Simulation summary

With HISS, we obtain for an O vacancy with 2 N in place of 2 O beside it near the interface of amorphous SiO2 on amorphous InGaZnO4 (0.3 Å into the amorphous SiO2 from interface 1) (remark: one site in one model; a metastable level in HSE06; involves a charge at which two N have bonded as N2 or its anion; includes a wider rearrangement of the stack; an unsure charge correction; the same calculation in HSE06 missed its lab check) a thermodynamic charge-state transition energy (+6/+5) measured from the valence band top of amorphous InGaZnO4 of 1.45 eV.